DFT results

When a (131)-oriented surface of Ni3La2 in Cmce, no. 64 (nonmagnetic calculation) is calculated with DFT-r2SCAN, the WF is 2.7 eV.
When HgCu15LaSr39O64 in Cm, no. 8 is calculated with r²SCAN+U, the calculated energy gap is 0.3 eV.
We ran RPBE on a (001)-oriented surface of Au2OsZrHf in I4mm, no. 107 (slab: large) and found that its DFT (RPBE) adsorption energy for H* is 0.04 eV.
When a (130)-oriented surface of PtNi2Co3 in C2, no. 5 (slab: large) is calculated with RPBE, the DFT (RPBE) adsorption energy for O* is 0.11 eV.
We ran r²SCAN+rVV10 on Mg4Se3S in P-43m, no. 215 and found that its net magnetization is 0.0 μB per atom.
When TiSr2GeO6 in P4/mmm, no. 123 is calculated with DFT-HSE06, the calculated energy gap is 3.0 eV.
We ran DFT-r2SCAN on a neutral missing O atom in ZnAg2SiO4 in Pc, no. 7 (at the O-rich extreme) and found that its ΔEf is 3.7 eV.
When CoMn2Ge in P4/nmm, no. 129 is calculated with DFT-r2SCAN, the D_calc is 7.87 g/cm³, the formation energy with respect to competing phases is 30 meV per atom, the E_coh is 3.96 eV/atom and the density of states at the Fermi level is 0.45 per eV per atom.
When In2Hg3O6 in P63/mcm, no. 193 is calculated with DFT-HSE06, the calculated energy gap is 2.6 eV.
When SnZr8 in I4/mmm, no. 139 (face: (0 0 1)) is calculated with DFT-r2SCAN, the average surface energy of the equilibrium crystal shape is 1.59 J/m^2, the relative area of the most exposed facet family in the Wulff construction is 41 %, the flatness of the Wulff construction is 1, the Wulff shape elongation is 1.03, the sphericity of the Wulff shape is 0.94 and the ΔEf (5 nm particle) is 0.135 eV/atom.
We ran DFT-r2SCAN on the (201) surface of Sc2HfNbC2N2 in Cmmm and found that its WF is 3.3 eV.
We ran r²SCAN+rVV10 on ThNF in R-3m and found that its bulk modulus is 154 GPa.
When GeSi5C6 in P3m1, no. 156 is calculated with r²SCAN+rVV10, the net magnetization is 0.0 μB per atom.
When a (015)-oriented surface of MoPt2-type Pt2W is calculated with DFT-PBEsol, the surface energy σ is 2.8 J/m^2.
When NdMnTi2O6 in P42/nmc is calculated with DFT-r2SCAN, the ΔEf is -3.2 eV/atom.
When the (112) surface of BaLa2MnO5 in I4/mcm (another cut) is calculated with r²SCAN+U (remark: may be polar), the surface energy σ is 1.2 J/m^2.
We ran PBE0 on LiAlO2 in I-42d and found that its ΔEf is -2.8 eV/atom. Experiment gives LiAlO2 (phase not stated) a formation enthalpy of -3.083 eV/atom (298 K).
We ran r²SCAN+D4 on a (11-20)-oriented surface of BiGeSe2I in P63mc, no. 186 and found that its surface energy σ is 0.3 J/m^2.
We ran DFT-r2SCAN on MnMgSi in P4/nmm, no. 129 and found that its V/N is 17 Å³ per atom.
We ran DFT-r2SCAN on the (001) surface of W2ReGa in P4/nmm and found that its surface energy σ is 1.6 J/m^2.
When Be2SiC2 in P42/nmc, no. 137 is calculated with GW (G0W0@r²SCAN), the calculated energy gap is 2.0 eV.
When VCsN2 in Fd-3m, no. 227 is calculated with DFT-HSE06, the calculated minimum vertical gap between the valence and conduction bands is 1.30 eV.
We ran DFT-r2SCAN on AlBeYO4 in Pnma, no. 62 and found that its net magnetization is 0.0 μB per atom.
We ran DFT-r2SCAN on a (211)-oriented surface of AlGa3Ir4 in Im-3m, no. 229 and found that its surface energy σ is 1.6 J/m^2.